## Si (elemental silicon) (#227), Si-site Ge impurity at the 90-degree Shockley partial dislocation, Burgers vector 1/6⟨112⟩, line along ⟨110⟩, glide plane (111), core structure: glide set, with the single-period reconstruction, one defect per 15.4 Å of line
r²SCAN results
remark: this method missed its lab check
defect–dislocation interaction energy, attraction counted as positive, Fermi energy 0.08 eV above the valence band edge: 0.09 eV
defect–dislocation interaction energy, attraction counted as positive, Fermi energy 0.59 eV above the valence band edge: 0.09 eV

## Si dangling bond (backed by three O) with added Cl near the interface of SiO2 on Si0.75Ge0.25(001) strained to Si, at a depth of 3.6 Å in amorphous SiO2 from interface 2
r²SCAN results
remark: one site in one model; shallow levels aren't counted; a lower structure may be missing
q (E_VBM ≤ EF ≤ E_CBM, Si0.75Ge0.25): 0.00 e

## α-aluminum(III) oxide, gallium–yttrium defect pair (Ga_{Al}–Y_{Al}), charge -1, spin 1/2, about C1 symmetry, nucleus: Y with 6 O at 2.03 to 2.34 Å, part of the defect, 2.75 Å from the atom with the most spin
r2SCAN on HSE06 geometries results
remark: this charge is never the stable one
N↑ − N↓ in the atom's Voronoi cell: 0.070 electrons

## H-terminated Ge(100)-(2×1) (one H per dimer atom), band of the scissor of CH2 bonded to C and N (mixed with the antisymmetric deformation of CH3 bonded to N; one mode per cell) at the reacting site after the step Ge-H* + Hf(NEtMe)4 → Ge-NEtMe* + HfH(NEtMe)3, simulation cell of 1.3 nm²
r2SCAN+rVV10 results
remark: the product may have lower forms
ω_harm: 1458 cm-1
harmonic band position after H → D exchange: 1051 cm-1